Computed values

compound, space group, case, functional, remark, result
dissociation of TaHF3 into TaHF2 and F in the gas phase, -, -, r2SCAN-D4//ωB97X-D3(BJ), not checked against measurements; a ground state's spin is unsure, ΔE_diss(0 K) 6.10 eV
magnesium interstitial in amorphous SiO2, -, EF = (E_VBM + E_CBM)/2, DD-PBE0 on r2SCAN geometries, not checked against measurements; a learned potential made the glass, ground-state charge state 2 e
rhodium aluminide, "Pm-3m, no. 221", "free-standing 2.32 nm thick (110) film, thickness of 11 atomic planes", r2SCAN, -, relaxed interlayer distance between layers 1 and 2 from the top 2.110 Å; relaxed interlayer distance between layers 2 and 3 from the top 2.104 Å; relaxed interlayer distance between layers 3 and 4 from the top 2.107 Å
amorphous Si3N4 with surface densities of 4.3 NH2 and 4.3 NH per nm², -, "reaction N-H* + Ru(tmm)(CO)3 → N-Ru(CO)3(tmm·H)* (Ru(tmm)(CO)3 = tricarbonyl(trimethylenemethane)ruthenium) at a full inhibitor layer of 2,2,6,6-tetramethyl-3,5-heptanedione (enol) (bound by Hthd + NH2* → C11H19O2* + NH3; 1.7 per nm²), less one molecule per cell,, A = 1.16 nm², P = 10 Pa", transition-state theory on HSE06-D3(BJ)//r2SCAN+rVV10, "not checked against measurements; from a constrained structure, not a true saddle; its edge-sharing tetrahedra may be unusually reactive; one patch of a glass that a learned potential made; the reference layer relaxed to a lower form; the slab has a lower form; the true top may be higher; with estimated vibrations", "Arrhenius activation energy Ea with the adsorbed state as initial state, T = 250 °C 1.18 eV; log10 of the first-order rate constant for reaction of the adsorbed species, in s⁻¹, at 250 °C 1.8; log kb (base 10, backward reaction, s⁻¹) at 250 °C 7.1; lg(rf / s⁻¹) per site, reverse reaction excluded, T = 250 °C -5.1"
F_i in a-In-Ga-O (In:Ga = 1:2), -, "site of a threefold-coordinated fluoride anion at charge -1, F bound to Ga at 1.99 Å and In at 2.17 and 2.26 Å, EF at the bottom of the conduction band, with respect to ½F2", HSE06 (relaxed in HSE06), a learned potential made the glass; not checked against measurements; one site in one model, "E_form, charge state -1 -3.01 eV"
amorphous TiO2 surface bearing 4.1 OH groups per nm², -, "reaction O-[C3H9Si]* + MoCl5 → O-MoCl4* + [C3H9Si]Cl at a full inhibitor layer of (dimethylamino)trimethylsilane (bound by SiMe3(NMe2) + H* → SiC3H9* + C2H7N; 3.4 per nm²), less one molecule per cell,, supercell area of 1.46 nm²", HSE06-D3(BJ)//r2SCAN+rVV10, not checked against measurements; one patch of a glass that a learned potential made; the separated products may be too high, "reaction energy to the fully separated products, referenced to the separated reactants -1.39 eV"
dissociation of adsorbed O2 into 2 O adatoms on Rh(111) with CH2CHCH2 preadsorbed at 3.0 nm⁻², -, A = 1.01 nm², RPBE//rev-vdW-DF2, -, energy barrier for the surface reaction from the adsorbed initial state 0.07 eV; transition-state energy relative to the separately adsorbed products 2.42 eV
bare monoclinic WO3(001), -, "ordered monolayer of the amine C6H7N (R-NH2 → RNH2*, R = phenyl), 3.69 molecules per nm², 2 per cell", BEEF-vdW on rev-vdW-DF2 geometries, not checked against measurements, monolayer formation energy per molecule from the uncoated substrate and the vapor (negative values favorable) -0.97 eV
IGZO, "P2/m, no. 10", "pair made of substitutional Al on the Ga site and substitutional Si on the Ga site, Ga and Zn ordered in rows, charge +1, C1 but nearly Cs symmetry, local vibrational mode: the 4th highest of 6", r2SCAN, "its lab check passed, but had no case like this", mode frequency (harmonic) 795 cm⁻¹; harmonic wavenumber for ²⁸Si → ³⁰Si isotopic substitution at the Si atom of the defect 793 cm⁻¹
dissociation of adsorbed BH2F into adsorbed BHF and H on Mo(111), -, -, r2SCAN+rVV10//rev-vdW-DF2, not checked against measurements, "energy change of the surface reaction, each species adsorbed on its own -0.21 eV"
H* + TiCl4* → HCl* + TiCl3* on Si-terminated C54-structured TiSi2(111), -, -, optB88-vdW//rev-vdW-DF2, this method puts whole depositions too far uphill, "energy change of the surface reaction, each species adsorbed on its own 0.95 eV"
gas-phase reaction MoO2Br2 + SiH3NHSiH3 → MoO(N(SiH3)2)(OH)Br2, -, second reactant: a molecular model of an imide bridge; surface modeled: silicon nitride, r2SCAN-D4//ωB97X-D3(BJ), not checked against measurements, ΔrH(298 K) 5.4 kJ mol⁻¹
adsorbed PH3 on clean CoSi2(111) with a Si–Co–Si triple layer as the outermost layer, -, "non-dissociative adsorption, θ = 0.91 nm⁻²", r2SCAN+rVV10, -, "min. d(P–Co), adsorbate P to surface Co 2.15 Å; largest P-H bond length change upon adsorption -0.003 Å"
nickel monoaluminide, "Pm-3m, no. 221", -, RPBE on rescaled r2SCAN geometries, not checked against measurements, area-normalized bulk ballistic conductance G_bal/A along [001] at 300 K 0.966 ×10¹⁵ S/m²
gas-phase abstraction Ir(EtCp)(chd) + OH → Ir(cyclo[CH2CHCHCHCHCH])(EtCp) + H2O, -, "chd: 1,3-cyclohexadiene", transition-state theory with Eckart tunneling on ωB97M-V//ωB97X-D3(BJ), "not checked against measurements; part of the path wasn't followed, so the barrier may be higher; overstated, as the saddle lies below the reactants", log10(k∞/k_coll) at 100 °C -0.6; log10(k∞/k_coll) at 200 °C -1.2; log10(k∞/k_coll) at 300 °C -1.7; log10(k∞/k_coll) at 400 °C -2.0
the gas-phase dissociative electron attachment e⁻ + GaCl2(NH3) → GaCl(NH3) + Cl⁻, -, -, B2GP-PLYP-D3(BJ)//ωB97X-D3(BJ), not checked against measurements, "Eth (thermochemical, 0 K) -0.96 eV"